Simulation summary

1. scheelite-type yttrium orthovanadate (No. 88), -4.5% strain applied along the [001] axis: DFT-r2SCAN calculated min. direct gap 3.103 eV [experiment: unstrained YVO4 (I41/amd): band gap 3.8 eV]